First-principles data

At the DD-r2SCANH level, NaBrF2 (space group P63/mmc) shows a computed E_g of 5.68 eV.
At the PBEsol level, Hf2Ni2GaSb (space group I-42d) shows a m_e* of 0.54 m0.
According to GW (G₀W₀@r2SCAN), Mg5Se4Te (space group R3m) has a computed E_g of 3.14 eV.
At the MACE-MPA-0 (machine-learned potential) level, Sc2Ni2Zn (space group Immm) (remark: without LO-TO splitting) shows a highest Γ-point phonon frequency of 243 cm^-1.
According to PBEsol, TiNbZn6 (space group P4/mmm) has an electronic DOS in a window of about ±0.2 eV centered on the Fermi energy of 0.556 states/eV per atom, a polycrystalline shear modulus in the Voigt-Reuss-Hill approximation of 65.31 GPa, a Young's modulus E in the Hill approximation of 167.2 GPa, a C11 of 178.7 GPa, a C12 of 102.5 GPa and a C13 of 100.2 GPa.
At the SG4 level, Cs2SF4Cl2 (space group I4/m) shows an orientationally averaged electronic relative permittivity ε_r,∞ of 2.472, a direction-averaged n(0) of 1.572 and a linear birefringence (e-ray index minus o-ray index) of 0.197.
At the HISS level, NbTaMo4 (space group Cmmm) (sheared by +3% between the [100] and [001] axes) shows an electronic DOS in a window of about ±0.2 eV centered on the Fermi energy of 0.327 states/eV per atom, a total energy per atom referenced to zero strain of 7.454 meV/atom and a σ_shear of 4.989 GPa.
According to PET-OMAD-S (machine-learned potential), Sc3InAlN5 (space group R3m) has a V/N of 10.9 A^3/atom.
At the r2SCAN level, Sr3Au2Mg2P4 (space group P-3m1) shows a mass density of 5.393 g/cc, a mean nearest-neighbour distance of 2.730 Å, an a of 4.327 Å, a lattice parameter c of 15.75 Å and a ⟨d⟩ from the Au site to its 3 NNs of 2.498 Å.
As measured, CuGaS2 (phase not stated) has a hole mass of 0.69 m_e (average). According to LDA, CuAu-ordered CuGaS2 (space group P-4m2) has a hole effective mass (harmonic mean over directions) of 0.324 m0.
At the r2SCAN level, TiRhCu2 (space group P4/mmm) shows an a of 3.614 Å, a lattice parameter c of 3.997 Å, a mass density of 8.839 g/cc and a mean nearest-neighbour distance of 2.555 Å.
According to HSE06, WSi2 (space group P6422) (on the lattice of MnSi2) has a computed minimum direct band gap of 1.301 eV.
At the r2SCAN level, LaNaOTe (space group P4/nmm) shows a m_e* of 1.74 m0.
At the r2SCAN level, MgCdZn2S4 (space group I-42m) (+1.5% axial strain along [110] at fixed cross-section) (remark: without LO-TO splitting) shows a highest Γ-point phonon frequency of 362 cm^-1.
According to r2SCAN, Zr4RuRh (space group P4/mmm) has a resistivity ρ at 300 K of 30.1 μΩ cm.
According to r2SCAN, NbRh2Al3 (space group P4/mmm) (-1% biaxial strain in the (001) plane) has a computed E_g of 0.00 eV.